Simulation summary

Fe at the Σ19 (116)[1-10] symmetric tilt grain boundary in bcc Mo, substituting on the most open Mo site, one solute atom per 0.61 nm²
functional: r2SCAN
remark: this method missed its lab check
energy change on moving the solute from a substitutional site in bulk Mo to the segregation site: 0.02 eV